| formula | system | theory | remark | substitution energy (Zn taken from solid Zn, Ti returned to solid Ti) [eV] |
|---|---|---|---|---|
| Zn_Ti in TiSi2(131) (C54 phase, Si/Ti termination, site depth 4.6 Å) | axes a < b < c | RPBE on rescaled rev-vdW-DF2 geometries | the same calculation in rev-vdW-DF2 missed its lab check on pure metals | 3.01 |